Simulation summary

When InCdAlO4 (R3m) is calculated with DFT-r2SCAN, the calculated E_gap is 1.42 eV.
We ran DFT (LDA) on the (110) surface of rock-salt ScN (Fm-3m) (12.7 Å film) (remark: doubtful: the gap is so narrow that the bands may be crossed or inverted) and found that its calculated E_gap is 0.05 eV. Experiment gives bulk ScN (Fm-3m) a band gap of 0.9 eV.